| Crystal | Space group | System | Method | Remark | Mean electron effective mass [electron masses] |
|---|---|---|---|---|---|
| LaTaN2O | P4mm | - | BEEF-vdW | - | 0.23 |
| C12H8AuN5O3 | C2 | +0.75% (001) biaxial strain | rVV10 | doubtful | 4.01 |